DFT results

At the PET-OMat-S (machine-learned potential) level, tetragonal LaMgBiSb [P4/nmm] shows a cell volume per atom of 29.1 Å^3/atom. According to DFT-PBEsol, monoclinic TiTa2Nb2N5 [C2/m] (+2% equibiaxial strain in (010)) has a cell volume per atom of 10.6 Å^3/atom. At the PET-MAD-S 1.6 (machine-learned potential) level, orthorhombic HfZrTi2O8 [Cmm2] (-1% axial strain in the [100] direction) shows a cell volume per atom of 11.5 Å^3/atom. At the PET-MAD-S 1.6 (machine-learned potential) level, orthorhombic Ta3NbO10 [Pmm2] (+1% equibiaxial strain in (001)) shows a cell volume per atom of 12.6 Å^3/atom.